According to HSE12, rhombohedral CaAu$_4$P$_2$ (R-3m) has a density of states within about 0.2 eV of the Fermi level of 0.091 states/eV per atom.